DFT results

compound, symmetry, method, band gap of the r2SCAN starting point for G0W0 [eV]
orthorhombic Li₆Al₃TaF₂₀, No. 35, derived from DFT (r²SCAN), 2.48
rhombohedral lithium nitrate, No. 167, derived from DFT (r²SCAN), 3.67